amorphous InGaZnO4 with a low mass density of 4.75 g cm⁻³, In atom (bonded to 4 O; 3.15 Å from the defect) at an O vacancy holding one H (charge -1; as H on metal; the missing O was bonded to 1 In, 1 Ga and 2 Zn; nearest metals Zn at 1.7 Å, Ga at 2.0 Å, Zn at 2.3 Å, In at 2.5 Å and Zn at 3.2 Å); r²SCAN (remark: not checked against measurements; a learned potential made the glass; it may ionize in a larger cell; metals trap two of the electrons, and in HSE06 such forms are almost never as stable as charge +1; without the cell's charged background, about 0.2 eV higher per unit of positive charge; with the core hole its sign may differ); initial-state In 1s core-level binding energy shift relative to the In average in the defect-free film: 0.23 eV; initial-state In 1s core-level binding energy shift relative to the same atom in the defect-free structure: -0.25 eV